First-principles data

At the rev-vdW-DF2//r2SCAN+rVV10 level, the reaction Cl* + H* → HCl(g) (recombinative desorption) at neighbouring atoms of two dimers in one row (Si-Cl and Ge-H) on H-passivated Si₀.₇₅Ge₀.₂₅(001)-2×1, except at the reaction site, pseudomorphic to Si with −1.0% in-plane strain (in-plane supercell area 2.36 nm²) (remark: r2SCAN+rVV10 missed its lab check on barriers; a lower path may exist; one random arrangement of the alloy; the saddle may be that of another motion) shows an activation energy of 2.47 eV, a reverse activation energy from the adsorbed products of -0.10 eV and a ΔE‡_overall, largest rise from any state to a subsequent one, desorption step included of 2.77 eV.
According to RPBE//r2SCAN+rVV10, the reaction H(surface) + HCl(g) → Cl(surface) + H2(g) on Ge(100)-(2×1):H (one H on each dimer atom) with 4.7 H per nm² replaced by Cl (1.28 nm² slab cell) (remark: r2SCAN+rVV10 missed its lab check on metals) has a mean energy change of the reaction on going from zero to this coverage of -0.47 eV and a mean energy of reaction for raising the coverage from 3.1 per nm² to this value of -0.37 eV.
According to r2SCAN+rVV10, the etch step (*O)2SiF2 + CF2(g) → (*O)SiF2-CF2-*O (CF2 inserting into the Si-O back bond; once the site has reacted with 1 HF) on a-SiO₂ with a surface fluorine concentration of 4.1 at./nm² (site with one Si initially coordinated to two F (1.56, 1.57 Å) and two O (1.60, 1.60 Å), cleavage of its 1.60 Å bond, 1.45 nm² surface cell) (remark: not checked against measurements; an adsorbed atom ends beneath the surface; one patch of a glass that a learned potential made; one site of one small amorphous model; the surface is metastable, as it has a lower form) has a reaction energy ΔE at the best site identified (product minus isolated reactants) of -1.12 eV.
At the BEEF-vdW on rev-vdW-DF2 geometries level, an ordered monolayer of the sulfonic acid C8H18O3S (R-SO3H → RSO3* + ½ H2, R = octyl) on bare (111)-oriented silver surface (surface density 4.63 molecules per nm², 1 in each cell) (remark: this kind of calculation missed its lab check; such changes were mostly too negative) shows a work function difference (coated minus uncoated) of -0.82 eV.
At the ωB97M-V/C-PCM//B3LYP-D4 level, the wet-etch step in which HF in water breaks the Si-Ge bond of the SiGe cluster model Si(GeH₃)(SiH₃)(OH)-GeH₃ (associative alternative to the lowest reaction path identified, at 1 M etchant with 3 more explicit waters) (remark: this method missed its lab check; rough, as a constrained structure stands in for a saddle; ωB97M-V's barriers for Ge and SiGe are far above those from measured etch rates) shows a largest free energy barrier at 25 °C measured from the reactants or any preceding minimum of 78.1 kJ mol⁻¹.
According to RPBE on r2SCAN geometries, vacancy-assisted lithium migration in Ta₂AlC [P6₃/mmc] (substituting for Al, as a complex with a vacant Al site) (remark: the same calculation in r2SCAN missed its lab check; diffusion in real samples may be far faster) has an Ea for diffusion, equilibrium cv, vs. bulk Al of 3.63 eV.
At the transition-state theory with Eckart tunneling on PBE0-D3(BJ)//ωB97X-D3(BJ) level, IrF₆ + CH₃SH → Ir(CH₃S)F₅ + HF (gas-phase protonolysis) (remark: the same calculation in ωB97M-V missed its lab check on rates; one step's saddle wasn't found in DFT; needs a change of spin, so may be far slower; strong spin-orbit coupling is left out) shows a log₁₀ of the high-pressure limiting rate coefficient in cm³ molecule⁻¹ s⁻¹ for the quartet channel at 100 °C of -16.0, a log₁₀ of the high-pressure limiting rate coefficient in cm³ molecule⁻¹ s⁻¹ for the quartet channel at 200 °C of -15.2, a log₁₀ of the high-pressure limiting rate coefficient in cm³ molecule⁻¹ s⁻¹ for the quartet channel at 300 °C of -14.7 and a log₁₀ of the high-pressure limiting rate coefficient in cm³ molecule⁻¹ s⁻¹ for the quartet channel at 400 °C of -14.3.
According to DFT (r2SCAN), an O atom (bonded to 1 In, 2 Ga and 1 Zn; 2.99 Å from the defect) at an O vacancy holding two H (charge +2; as one H on metal and a hydroxyl; the missing O was bonded to 1 In, 1 Ga and 1 Zn; nearest metals Ga at 2.0 Å, In at 2.2 Å, Zn at 2.2 Å, Ga at 3.2 Å and Ga at 3.8 Å) in amorphous mixed oxide of indium, gallium and zinc in the atomic proportions 1:4:1 (remark: not checked against measurements; a learned potential made the glass; without the cell's charged background, about 0.2 eV higher per unit of positive charge; with the core hole its sign may differ) has an O 1s BE shift (initial state only) vs. mean O BE of the defect-free film of 0.51 eV and an initial-state contribution to the O 1s binding energy shift, referenced to the same atom with no defect present of -0.06 eV.
At the DFT (r2SCAN) level, an O atom (bonded to 2 In and 2 Zn; 2.85 Å from the defect) at an O vacancy holding one H (charge +1; as H on metal; the missing O was bonded to 4 Zn; nearest metals Zn at 1.9 Å, Zn at 2.0 Å, Zn at 2.0 Å, Zn at 2.6 Å and In at 3.0 Å) in amorphous In-Zn oxide (In:Zn = 1:5) (remark: not checked against measurements; a learned potential made the glass; without the cell's charged background, about 0.2 eV higher per unit of positive charge; with the core hole its sign may differ) shows an O 1s BE shift (initial state only) vs. mean O BE of the defect-free film of 0.83 eV and an initial-state contribution to the O 1s binding energy shift, referenced to the same atom with no defect present of 0.26 eV.
According to hybrid DFT (HSE06), Pb on Ce's site in ceria (CeO2) [Fm-3m] (with the pure elements as reservoirs) (remark: not converged with the cell's size; a hybrid suits this metal reservoir poorly; not checked against measurements) has a charge-state +4 formation energy (EF at the VB maximum) of 5.96 eV.
According to HSE06 on r2SCAN geometries, an extra Rh atom in amorphous Al2SiO5 (mean over cells' lowest sites) (remark: not checked against measurements; a learned potential made the glass) has a (+2/+3) thermodynamic transition level above the valence band edge of 0.80 eV, a (+1/+2) thermodynamic transition level above the valence band edge of 2.07 eV, a (0/+1) thermodynamic transition level above the valence band edge of 3.42 eV and an acceptor ionization energy (-1/0) of 3.89 eV.
According to DFT (r2SCAN), an O atom (bonded to 1 In, 1 Ga and 2 Zn; 3.95 Å from the defect) at an O vacancy with one H 3.2 Å away (charge -1; as H on metal; the missing O was bonded to 2 In, 1 Ga and 1 Zn; the metals nearest to the vacant site are Ga at 1.5 Å, In at 1.9 Å, In at 2.1 Å, Ga at 3.7 Å and In at 3.8 Å) in amorphous In-Ga-Zn oxide (In:Ga:Zn = 4:1:1) (remark: not checked against measurements; a learned potential made the glass; it may ionize in a larger cell; metals trap two of the electrons, and in HSE06 such forms are almost never as stable as charge +1; includes a lasting rearrangement of the glass; without the cell's charged background, about 0.2 eV higher per unit of positive charge; with the core hole its sign may differ) has an O 1s BE shift (initial state only) vs. mean O BE of the defect-free film of -0.05 eV and an initial-state contribution to the O 1s binding energy shift, referenced to the same atom with no defect present of 0.03 eV.